crystal & space group & method & energy of formation [eV per atom] \\
\hline
tetragonal CaPd$_{2}$As$_{2}$ & I4/mmm & DFT-PBE & -0.7 \\